Crystal	System	Method	Remark	Surface-normal component of the infrared intensity per cell [km/mol]
NH2/H-terminated AlN(10-10) (one NH2 on each surface Al, one H on each surface N)	band of the symmetric N-H stretch of hydrogen-bonded NH2 bonded to Al (one mode per cell) at the reacting site before the step N-H* + N-Hf(NH2)3* → (N)2Hf(NH2)2* + NH3 (earlier: HfCl4 binds at N-H and loses Cl as HCl, then NH3 replaces the grafted group's Cl with NH2, releasing HCl (three times)), cell area 0.9 nm²	r2SCAN+rVV10	not checked against measurements	0.5